Calculated properties

1. LuAlB2O6 (R-3): HSE06 computed E_gap 7.8 eV
2. La2Ir4Si4ON (P4/mmm): HSE06 (remark: doubtful: it includes the strain energy of another functional's geometry) E_form -1.5 eV per atom
3. C6H7ClO3 (P1): TPSSh computed direct band gap 6.353 eV
4. Ba2SrCaP2O (Cmme): HSE06 density 4.217 g cm⁻³, average nearest-neighbour interatomic distance 2.739 Å, unit cell dimension a 6.718 Å, b-axis lattice constant 16.72 Å, length of lattice vector c 6.736 Å
5. ZrPtAl (P-62m), -3% uniaxial deformation along [1-100]: rev-vdW-DF2 (remark: doubtful: the average over energy may be far from the value at the Fermi level itself, and can even change the other way) DOS near E_F (about ±0.2 eV) 0.667 states/eV per atom
6. 1T-niobium(IV) selenide, -2.4% uniaxial deformation along [11-20]: r2SCAN+D3(BJ) strain averaged over the two transverse directions 0.545 %
7. InAl4Sb2As3 (I-4m2): r2SCAN bulk modulus 63 GPa
8. In3GaAl2Sb6 (Cm), Cm site ordering, fraction of unlike pairs = 67%: LDA (remark: doubtful: it includes the strain energy of another functional's geometry) E − E(Pm ordering) 0.445 meV/atom
9. Sb3S4 (R-3m): vdW-DF3-opt2 E_form -0.3 eV per atom
10. Ca2MgRu2 (Immm): PBEsol frequency of the lowest Γ-point optical mode (negative values denote imaginary frequencies) 81.56 cm^-1
11. In5AlAs6 (Pm): PET-MAD-S 1.6 (machine-learned potential) bulk modulus 57 GPa
12. Ag2Al5 (C2/m): PBEsol θ_D from elastic constants 310.3 K
13. Ba3Mg2Cu2Sb4 (P-3m1): vdW-DF3-opt2 mean atomic volume 30 Å^3/atom
14. BaLuFe2O5 (P4/mmm): SevenNet-0 (machine-learned potential) arithmetic mean of the Voigt and Reuss shear moduli 45.39 GPa, aggregate Young's modulus Y (VRH) 120.3 GPa, C11 211.9 GPa, C12 143.7 GPa, C13 59.24 GPa, C33 142.3 GPa
15. α-nickel(II) molybdate (C2/m), +2.4% biaxial strain parallel to (001), zero out-of-plane strain: r2SCAN+rVV10 magnetization M 0.3 Bohr magnetons per atom
16. Fe2CoPd (P-6m2): EAM (force field) (remark: without LO-TO splitting) maximum zone-center phonon frequency (no LO-TO splitting) 274 cm^-1